DFT results

| Formula | Space group | Case | Method | Remark | Result |
|---|---|---|---|---|---|
| Ag2TeI4 | I4/m | - | HSE06 hybrid DFT | - | mean atomic volume 40 A^3/atom |
| L12 Fe3Ni | - | neutral Fe on the Ni site (FeNi), 32-atom simulation cell, Ni-rich chemical potentials | r2SCAN meta-GGA | - | energy of formation 0.3 eV |
| NbMoN (niobium molybdenum nitride) | No. 129 | - | DFT (PBEsol) | - | bulk modulus B 312 GPa |
| ZnSiSb2 | I-42d | (110) surface, 8.5 Å film | optB88-vdW | - | EA 4.5 eV |
| In6PSb5 | No. 25 | - | r2SCAN meta-GGA | - | cell length a 4.555 Å; cell parameter along the b axis 13.72 Å; cell parameter along the c axis 6.439 Å; density 5.483 g/cm^3; nearest-neighbor distance averaged over all atoms 2.747 Å; average bond length from In to its 4 closest atoms 2.795 Å |
| Co2CrS4 (cobalt chromium sulfide) | No. 111 | - | LDA+SOC | - | density of states within about 0.4 eV of the Fermi energy 0.867 states/eV per atom; largest single-site spin moment (m_max) 0.430 μ_B; maximum absolute m_orb over all atomic sites 0.014 μ_B |
| SrCuMnTe3 (strontium copper manganese telluride) | No. 11 | neutral Mn on the Cu site (MnCu), 24-atom host supercell | PBEsol+DMFT | - | maximum long-time d-shell magnetic moment in the paramagnetic phase 4.029 μ_B; max. d-shell μ_inst 4.117 μ_B |
| A15 Ti3Ir | - | Zn on the Ti site (ZnTi), dopant: Zn, 4.17% | r2SCAN-L | - | density of states within about 0.4 eV of the Fermi energy 1.254 states/eV per atom |
| intermetallic Mo4Cr5 | No. 139 | neutral vacancy on the Mo sublattice (VMo), 27-atom simulation cell, Mo-rich chemical potentials | DFT (PBEsol) | - | energy of formation 2.9 eV |
| ordered Hf0.5Zr0.5Ni2 | No. 216 | neutral vacancy on the Hf sublattice (VHf), 24-atom host supercell | r2SCAN meta-GGA | - | density of states within about 0.4 eV of the Fermi energy 0.795 states/eV per atom |
| Sr3Nb4O12 (strontium niobium oxide) | No. 204 | neutral Sr on the Nb site (SrNb), supercell size: 38 atoms, reference: pure elements | HSE06 hybrid DFT | doubtful: it includes the strain energy of another functional's geometry | energy of formation 0.7 eV |
| LaZn2As2 (lanthanum zinc arsenide) | - | (10-11)-oriented slab, slab thickness of about 10 Å, indexed in the ordered cell, Zn atoms nearest the surface replaced with Mg | HSE06 hybrid DFT | - | WF 2.7 eV |
| VSiTe | No. 129 | - | rMS-RPBEl | - | density of states within about 0.2 eV of the Fermi energy 0.630 states/eV per atom |
| intermetallic Rh2PtIn | No. 123 | Cd on the In site (CdIn), 1 of 8 replaced | HSE06 hybrid DFT | - | ΔE_sub 1.1 eV |
| intermetallic PtAu3 | No. 25 | neutral C interstitial (C_i), 32-atom host supercell | HISS | - | density of states within about 0.4 eV of the Fermi energy 0.269 states/eV per atom |
| Ga2AlN2P | No. 156 | In on the Ga site (InGa) (next to 4 N), 1 of 8 replaced | r2SCAN meta-GGA | - | density of states within about 0.4 eV of the Fermi energy 0.055 states/eV per atom |
| Bi2PbSnO6 | R3 | - | DFT (PBEsol) | - | mean high-frequency relative permittivity 6.807; static refractive index n(0) averaged over directions 2.609; n_e − n_o -0.110 |
| wurtzstannite Cu2ZnSiSe4 | - | In on the Zn site (InZn), 1 of 4 replaced | BEEF-vdW | doubtful: it includes the strain energy of another functional's geometry | ΔE_sub 1.1 eV |
| thenardite-type Cd2SiO4 (001) | - | film thickness 11.8 Å | HSE06 hybrid DFT | - | IP 7.7 eV |
| Pd5AuAs | P4/mmm | neutral As vacancy, 28-atom cell, from the pure elements | DFT (PBEsol) | - | energy of formation 3.2 eV |
| BaCuSb (barium copper antimonide) | No. 194 | (11-20)-oriented surface, film thickness 4.5 Å | r2SCAN+D3(BJ) | - | EA 2.3 eV |
| TaPt2 | Immm | (010) surface, 9.8 Å film | MVS | - | WF 4.6 eV |
| Sc5HfN6 | C2/m | (010) surface, 4.7 Å film | HSE03 | - | WF 2.6 eV |
| IrCo3Te8 (iridium cobalt telluride) | No. 12 | nanosheet, thickness of 2 layers | r2SCAN meta-GGA | - | density of states within about 0.2 eV of the Fermi energy 0.463 states/eV per atom |